Computed values

PBEsol+D3(BJ) gives the (11-20) surface of RbPbTlBr6 (space group P312) (7.5 Å film) an electron affinity χ of 4.80 eV.
mBEEF gives a sheet of Sn2Se3Te (space group Pm) (2 layers) (remark: doubtful) an electron affinity χ of 5.79 eV.
r2SCAN+rVV10 gives the (100) facet of Pb4GeTe5 (space group I4, no. 79) (15.0 Å thick film) an electron affinity χ of 3.73 eV.
GAM predicts that the (100) facet of CuIn2AsSe2 (space group I-4m2, no. 119) (4.2 Å thick film) has an electron affinity χ of 4.11 eV.
HISS gives the (001) facet of ScSe2 (space group C2/m, no. 12) (20.9 Å thick film) an electron affinity χ of 4.14 eV.
AM05 gives the (11-20) facet of MgCdZn3Te5 (space group R3m, no. 160) (4.4 Å thick film) an electron affinity χ of 2.81 eV.
r2SCAN+D3(BJ)+SOC predicts that a sheet of HgB2C8N8 (space group P-3m1) (2 layers) has an electron affinity χ of 5.01 eV.
PBEsol+D3(BJ) predicts that the (010) facet of BaAu2GeTe4 (space group I222, no. 23) (4.0 Å thick film) has an electron affinity χ of 3.63 eV.
rVV10 predicts that a sheet of CoCl3 (space group C2/m) (2 layers) has an electron affinity χ of 5.67 eV.
rSCAN predicts that the (010) facet of Si2GeN4 (space group P21/m, no. 11) (7.4 Å thick film) has an electron affinity χ of 4.76 eV.
r2SCAN+D3(BJ) gives a 2D form of ThOI2 (space group R3m, no. 160) (1L) an electron affinity χ of 4.09 eV.
DFT-r2SCAN gives the (110) facet of CoCrO4 (space group Cmcm, no. 63) (8.9 Å thick film) an electron affinity χ of 4.52 eV.
HISS gives a 2D form of CrSCl (space group P3m1, no. 156) (2-layer) (remark: doubtful) an electron affinity χ of 5.62 eV.
DFT-PBEsol predicts that the (101) facet of NaBeP (space group P4/nmm, no. 129) (13.0 Å thick film) has an electron affinity χ of 3.75 eV.
HSE03 predicts that the (100) facet of Cs2RhF4Cl2 (space group I4/mmm, no. 139) (3.5 Å thick film) has an electron affinity χ of 5.18 eV.
DFT (LDA) predicts that a sheet of InGa2TeSe2 (space group Cm) (1 layer) (remark: doubtful) has an electron affinity χ of 4.23 eV.
DFT-HSE06 predicts that the (010) facet of Cs2Se (space group Fdd2, no. 43) (14.4 Å thick film) has an electron affinity χ of 0.71 eV.
r2SCAN+rVV10 predicts that the neutral point defect Sn_Ge in a sheet of Ge2SnF8 (simulation box of 33 atoms) (remark: doubtful) has an electron affinity χ of 3.04 eV.
DFT-HSE06 gives the (001) facet of MnSbSe2Br (space group Pnma, no. 62) (12.7 Å thick film) (remark: not the ground state) an electron affinity χ of 4.15 eV.
DFT-r2SCAN gives the (11-20) facet of MgHgBeS3 (space group P3m1, no. 156) (5.8 Å thick film) an electron affinity χ of 3.57 eV.
DFT-PBEsol gives the (010) facet of Tl3SeF (space group P21/m, no. 11) (4.2 Å thick film) an electron affinity χ of 2.43 eV.
DFT-HSE06 gives the (110) facet of Cu2SiS3 (space group Cmc21, no. 36) (5.4 Å thick film) an electron affinity χ of 4.03 eV.
DFT-PBEsol gives the (110) facet of double perovskite Ba2CaTeO6 (5.9 Å thick film) an electron affinity χ of 2.76 eV.
DFT-HSE06 gives the (11-20) surface of Li2TiN2 (space group P-3m1) (9.1 Å film) an electron affinity χ of 1.69 eV.